Simulation summary

rutile GeO2 [P42/mnm], Sc-on-Ge substitution, charge state 0, total spin 1/2, point group approx. Cs | r2SCAN on HSE06 geometries | N↑ − N↓ summed over all Ge atoms: -0.04 electrons | N↑ − N↓ summed over all O atoms: 1.05 electrons | N↑ − N↓ summed over all Sc atoms: -0.01 electrons
diamond-cubic Ge, Sb–vacancy pair (E center), lattice parameters fixed at measured values, defect charge 0, total spin 1/2, approximate point group Cs | DD-PBE0 on HSE06 geometries | N↑ − N↓ summed over all Ge atoms: 0.99 electrons | N↑ − N↓ summed over all Sb atoms: 0.01 electrons